Calculated properties

O-terminated TiN(111) with 1 ML O on the sites of the next N layer and H on 1/3 of the O atoms, reaction O-H* + MoOCl4 → O-MoCl4(OH)*, 0.93 nm² periodic slab, gas held at 10 Pa / transition-state theory on optB88-vdW//r2SCAN+rVV10 (remark: r2SCAN+rVV10 missed its lab check on sticking probabilities; includes a rearrangement of the surface) / log10 of the rate constant of the reaction from the adsorbed state in s⁻¹ (250 °C) 8.7
gas-phase dissociation n-Si4H10⁺ → SiH3SiHSiH2SiH3⁺ + H, parent molecule: tetrasilane / ωB97M-V//ωB97X-D3(BJ) (remark: not checked against measurements) / dissociation energy at 0 K 1.50 eV
gaseous ZrF4, name: zirconium tetrafluoride / ωB97M-V//ωB97X-D3(BJ) / vertical ionization energy 15.06 eV
reaction cyclo[CH(SiCl)CHCHCHCH]* → cyclo[CH(Si)CHCHCHCH]* + Cl* on Si-terminated TiSi(210) (axes b < c < a) / rev-vdW-DF2 (remark: not checked against measurements) / reaction energy (each species adsorbed separately) 0.19 eV
adsorbed HfI4 on CH3-terminated amorphous SiO2, with 4.1 CH3 per nm² bonded to surface Si, molecularly adsorbed at 0.69 per nm² / r2SCAN+rVV10 (remark: one small patch, and a learned potential made the glass; at best metastable, as a reacted form is lower in r2SCAN+rVV10) / shortest bond from adsorbate Hf to surface O 2.34 Å / largest change in Hf-I bond length on adsorption 0.138 Å
amorphous 1:4:1 indium-gallium-zinc oxide, Ga atom (neighbours O at 1.81, 1.81 and 1.90 Å; H at 1.59 Å; nearest metal Zn at 3.11 Å; 1.59 Å from the defect) at an O vacancy holding one H (charge +1; as H on metal; the missing O was bonded to 3 Ga; nearest metals Ga at 1.8 Å, Ga at 2.0 Å, Ga at 2.1 Å, Ga at 2.8 Å and Ga at 3.4 Å) / r²SCAN (remark: not checked against measurements; a learned potential made the glass; without the cell's charged background, about 0.2 eV higher per unit of positive charge; with the core hole its sign may differ) / initial-state Ga 1s binding-energy shift (relative to its element's mean in the defect-free film) -0.13 eV / initial-state Ga 1s binding-energy shift (relative to the same atom without the defect) 0.15 eV
reduced-density amorphous InGaZnO4 (ρ = 5.24 g cm⁻³), Ga atom (bonded to 4 O; 3.85 Å from the defect) at an O vacancy (charge 0; the missing O was bonded to 2 Ga and 1 Zn; nearest metals Ga at 1.6 Å, Ga at 1.7 Å, Zn at 2.6 Å, Ga at 3.3 Å and Zn at 3.5 Å) / r²SCAN (remark: not checked against measurements; a learned potential made the glass; with the core hole its sign may differ) / initial-state Ga 1s binding-energy shift (relative to its element's mean in the defect-free film) 0.07 eV / initial-state Ga 1s binding-energy shift (relative to the same atom without the defect) 0.18 eV
Si(100)-(2×1), with one H on each dimer atom, reaction Si-H* + Hf(MeCp)2Me(OMe) → Si-Hf(MeCp)2(OMe)* + CH4 (ligand exchange on a hydrogen-ended surface), 1.18 nm² cell / HSE06-D3(BJ)//r2SCAN+rVV10 (remark: not checked against measurements; includes a rearrangement after desorption) / overall barrier (largest rise from any state to a later one, desorption included) 1.27 eV